According to DFT (PBEsol), BaSrZrTiO6 [Pmm2] (remark: doubtful: the cell and its end members may not have kept one structure) has a Ba2ZrTiO6–Sr2ZrTiO6 mixing energy (P4mm endmembers as reference) of 3.629 meV per atom.